compound, space group, system, method, remark, result
half-Heusler TiFeSb, -, "(110) slab, outermost layer TiFeSb, subsurface TiFeSb", DFT-r2SCAN, -, μ_loc (topmost Ti atoms) 1.05 μ_B; μ_loc (topmost Fe atoms) 2.73 μ_B
Ca3HgCl8, R-3m, -, r2SCAN+rVV10, -, mean atomic volume 26.9 Å³/atom
diamond cubic elemental silicon, Fd3̄m, Se_Si-Te_Si, DFT-HSE06, -, pairing energy (energy released on pairing) for Se_Si• + Te_Si• → (Se_Si-Te_Si)•• 1.46 eV; pairing energy (energy released on pairing) for Se_Si× + Te_Si• → (Se_Si-Te_Si)• 1.59 eV; pairing energy (energy released on pairing) for Se_Si× + Te_Si× → (Se_Si-Te_Si)× 1.57 eV
cubic GdNi₄Au, F4̄3m, -, DFT-r2SCAN, -, Fermi-level density of states g(E_F) in the presence of SOC 0.82 per eV per atom
AgBO2, Cc, self-trapped hole, DFT-r2SCAN, no self-trapped carrier was found, E_ST 0.00 eV
monoclinic Na₃Cd₂AsO₆, C2/m, -, DFT-r2SCAN, -, formation energy from the elements -1.57 eV per atom
L1₂-ordered Pt₃Ag, -, "(110) slab, outermost layer PtAg, subsurface 2 Pt", DFT-r2SCAN, -, work function φ 4.93 eV
cubic tungsten dinitride (WN₂), Fd3̄m, "O_N, chemical potential limit: equilibrium with host decomposition phases", r2SCAN with HSE06 band edges, further charges may be stable, E_form (E_F at midgap) -0.62 eV
orthorhombic Ba₂AsSe₃Br, Pnma, "Sn_As, under the most favorable growth conditions for the defect", r2SCAN+rVV10 with HSE06 band edges, -, E_form (E_F at midgap) 0.68 eV
trigonal BaPt₂O₆, P3̄1m, "(0001) slab, outermost layer half a plane of Ba, subsurface 3 O", DFT-r2SCAN, -, work function φ 3.23 eV
orthorhombic Gd₂WO₆, P2₁2₁2₁, "(120) slab, outermost layer 2 O, subsurface O, from the bulk band edges", DFT-r2SCAN, -, electron affinity (EA) 3.21 eV
hexagonal La₃CuGeSe₇, P6₃, Sb_Ge, r2SCAN+rVV10 with HSE06 band edges, -, (0/1+) level relative to the valence band maximum 1.11 eV; (0/1+) level's depth below the conduction band minimum 1.03 eV; (1-/0) level relative to the valence band maximum 1.36 eV; (1-/0) level's depth below the conduction band minimum 0.79 eV
Cu2V2O7, Fdd2, "Cu migration by the vacancy mechanism, charge: 2, path: the easiest that leads in all three directions", r2SCAN on a learned potential's paths, -, activation energy for migration in all three dimensions 1.14 eV
monoclinic Mg₂Cd₂Te₃Se, C2, "Co_Mg, under the most favorable growth conditions for the defect", r2SCAN+rVV10 with HSE06 band edges, -, "formation energy (charge +2, Fermi level at VBM) 1.00 eV; formation energy (charge +1, Fermi level at VBM) 0.51 eV; formation energy (charge 0, Fermi level at VBM) 0.56 eV; formation energy (charge -1, Fermi level at VBM) 2.52 eV"
rhombohedral silver bismuth diselenide, R3̄m, "Tm_Bi, under the most favorable growth conditions for the defect", r2SCAN with HSE06 band edges, -, "formation energy (charge 0, Fermi level at VBM) 0.35 eV"
Mg2GeO4, Fd-3m, "(111) surface, ending in half a plane of Mg over 4 O", DFT-r2SCAN, -, surface energy 2.16 J m⁻²